Computed values

Calculations on a single In adatom at a close-packed step of fcc Co(100) with transition-state theory on RPBE (remark: the same calculation in r2SCAN+rVV10 missed its lab check on barriers) yield a rate per path of descending the step by a hop (25 °C) of 5.9e+06 s⁻¹, a rate per path of descending the step by a hop (100 °C) of 7.6e+07 s⁻¹, a rate per path of descending the step by a hop (250 °C) of 1.4e+09 s⁻¹ and a rate per path of descending the step by a hop (400 °C) of 7.2e+09 s⁻¹.